Computed values

When a neutral silicon vacancy defect (site 2 of 4) in triclinic Ge<sub>11</sub>Si<sub>4</sub>Sn (space group P1) (periodic cell with 32 atoms) is calculated with PBEsol, the density of states within about 0.4 eV of the Fermi level is 0.184 states/eV per atom.

We ran HSE06 on a neutral molybdenum antisite on the titanium site in monoclinic CMo<sub>6</sub>N<sub>3</sub>Ti<sub>2</sub> (space group C2) (periodic cell with 36 atoms) and found that its density of states within about 0.4 eV of the Fermi level is 0.345 states/eV per atom.

When a neutral niobium antisite on the tin site (10-fold site) in orthorhombic intermetallic NbSn<sub>5</sub> (space group Pmma) (periodic cell with 24 atoms) is calculated with PBEsol, the density of states within about 0.4 eV of the Fermi level is 0.514 states/eV per atom.

When HfZr2N3 (space group P21/m) is calculated with r²SCAN, the density of states within about 0.4 eV of the Fermi level is 0.308 states/eV per atom, the shear modulus (Hill average) is 156.9 GPa, the Young's modulus (Hill average) is 393.6 GPa, the Poisson's ratio (Hill average) is 0.254, the longitudinal speed of sound in a polycrystal is 7.131 km/s and the transverse speed of sound in a polycrystal is 4.094 km/s.

When ZrCoGe (space group Cmc21) is calculated with optB88-vdW, the density of states within about 0.4 eV of the Fermi level is 0.899 states/eV per atom.

When Hf substituting for Nb (5-fold site) in gamma-Nb4N3 (space group I4/mmm) (1 in 20) is calculated with PBEsol, the density of states within about 0.4 eV of the Fermi level is 0.404 states/eV per atom.

When a neutral sulfur vacancy defect in cubic BaCu<sub>3</sub>S<sub>3</sub> (barium copper sulfide) (space group Pm-3n) (periodic cell with 28 atoms) is calculated with PBEsol, the density of states within about 0.4 eV of the Fermi level is 0.360 states/eV per atom.

When a neutral Ga interstitial in Ag3Ga2Al6 (space group R-3m) (44-atom cell) is calculated with PBEsol, the density of states within about 0.4 eV of the Fermi level is 0.347 states/eV per atom.

We ran rev-vdW-DF2 on neutral interstitial titanium in cubic Ti<sub>4</sub>N (titanium nitride) (space group Pm-3m) (periodic cell with 35 atoms) and found that its density of states within about 0.4 eV of the Fermi level is 0.978 states/eV per atom.

We ran r²SCAN on a neutral copper interstitial defect in orthorhombic CGe<sub>5</sub>Si<sub>2</sub> (space group Cmm2) (periodic cell with 32 atoms) and found that its density of states within about 0.4 eV of the Fermi level is 0.158 states/eV per atom.

When zinc on the manganese site in full-Heusler Fe<sub>2</sub>MnSi (Zn doping level: 25%) is calculated with r²SCAN, the density of states within about 0.4 eV of the Fermi level is 0.565 states/eV per atom, the spin polarisation near the Fermi level is 82.24 %, the net spin moment of the cell is 7.002 μB and the largest spin moment on one atom is 2.657 μB.

When a neutral strontium vacancy defect (16-fold site) in monoclinic intermetallic Sr<sub>3</sub>Zn<sub>2</sub>Al<sub>7</sub> (space group C2/m) (periodic cell with 36 atoms) is calculated with HSE06, the density of states within about 0.4 eV of the Fermi level is 0.317 states/eV per atom.

When Lu2Pt (space group Pnma) is calculated with PBEsol, the density of states within about 0.4 eV of the Fermi level is 0.837 states/eV per atom.

We ran revTPSS on arsenic on the germanium site in cubic GeSi<sub>4</sub>Sn<sub>3</sub> (space group P-43m) (on 1 of 4 sublattice sites) and found that its density of states within about 0.4 eV of the Fermi level is 0.173 states/eV per atom.

We ran SG4 on cadmium on the antimony site (5-fold site) in orthorhombic Sr<sub>2</sub>Rh<sub>4</sub>BiSb<sub>3</sub> (strontium rhodium bismuth antimonide) (space group C222) (on 1 of 9 sublattice sites) and found that its density of states within about 0.4 eV of the Fermi level is 0.636 states/eV per atom.

When a neutral V-on-Zn antisite in V2ZnN (space group R-3m) (28-atom cell) is calculated with OFR2, the density of states within about 0.4 eV of the Fermi level is 0.621 states/eV per atom.

We ran HSE06 on a neutral B vacancy in Ba2Pd6AuB (space group R-3m) (40-atom cell) and found that its density of states within about 0.4 eV of the Fermi level is 0.221 states/eV per atom.

When monoclinic AsSb<sub>3</sub>Sc<sub>6</sub>Se<sub>2</sub> (space group C2/m) is calculated with TASK, the density of states within about 0.4 eV of the Fermi level is 0.377 states/eV per atom.

We ran vdW-DF3-opt2 on zirconium on the titanium site (next to 6 Al and 6 Ti) in orthorhombic intermetallic TiAl (space group Pmma) (on 1 of 16 sublattice sites) and found that its density of states within about 0.4 eV of the Fermi level is 0.992 states/eV per atom.

When zinc on the silver site (site 1 of 3) in tetragonal SrAg<sub>6</sub>As<sub>2</sub> (strontium silver arsenide) (space group P4/mmm) (on 1 of 24 sublattice sites) is calculated with WC, the density of states within about 0.4 eV of the Fermi level is 0.321 states/eV per atom.

When Sc3AgZn8 (space group P3m1) is calculated with HSE03, the density of states within about 0.4 eV of the Fermi level is 0.465 states/eV per atom.

When sodium on the strontium site in orthorhombic Sr<sub>2</sub>Pd<sub>4</sub>InAs<sub>3</sub> (strontium palladium indium arsenide) (space group C222) (on 1 of 6 sublattice sites) is calculated with PBEsol, the density of states within about 0.4 eV of the Fermi level is 0.523 states/eV per atom.

When orthorhombic Ca<sub>10</sub>PbSb<sub>5</sub> (calcium lead antimonide) (space group Amm2) (long dopant–dopant distance) is calculated with r2SCAN+rVV10, the density of states within about 0.4 eV of the Fermi level is 0.250 states/eV per atom.

We ran r2SCAN+SOC on rhombohedral As<sub>4</sub>BiLa<sub>5</sub> (space group R-3m) and found that its density of states within about 0.4 eV of the Fermi level is 0.166 states/eV per atom.

We ran r2SCAN+SOC on Ca3PbCu4As4F4 (space group I4mm) and found that its density of states within about 0.4 eV of the Fermi level is 0.380 states/eV per atom.

We ran SOGGA on rhombohedral intermetallic PdAu<sub>8</sub>Zn<sub>6</sub> (space group R-3) (remark: doubtful) and found that its density of states within about 0.4 eV of the Fermi level is 0.296 states/eV per atom.

When NiAl8 (space group I4/mmm) is calculated with PBEsol, the density of states within about 0.4 eV of the Fermi level is 0.429 states/eV per atom.

When a neutral zirconium vacancy defect (13-fold site) in tetragonal Zr<sub>3</sub>Te<sub>2</sub> (zirconium telluride) (space group I4/mmm) (periodic cell with 25 atoms) is calculated with mBEEF, the density of states within about 0.4 eV of the Fermi level is 0.720 states/eV per atom.

We ran PBEsol on trigonal ZrTa<sub>7</sub>C<sub>4</sub> (zirconium tantalum carbide) (space group P3m1) and found that its density of states within about 0.4 eV of the Fermi level is 0.452 states/eV per atom, its highest zone-centre vibration of the computed cell is 678.4 cm⁻¹ and its energy of mixing from Ta2C and Zr2C in the P-3m1 structure is 18.68 meV/atom.

When cubic intermetallic Mg<sub>2</sub>NiAg (space group Fm-3m) is calculated with PBEsol, the density of states within about 0.4 eV of the Fermi level is 0.420 states/eV per atom.

When monoclinic intermetallic Tl<sub>16</sub>AlGa (space group C2/m) is calculated with SOGGA, the density of states within about 0.4 eV of the Fermi level is 0.440 states/eV per atom.

When nitrogen on the carbon site in triclinic C<sub>2</sub>OZr<sub>4</sub> (space group P-1) (on 1 of 10 sublattice sites) is calculated with HSE06, the density of states within about 0.4 eV of the Fermi level is 0.275 states/eV per atom.